DFT results

Q: What does DFT (r2SCAN) give for BaLaON (No. 29)?
A: The static dielectric constant ε0 is 15.6.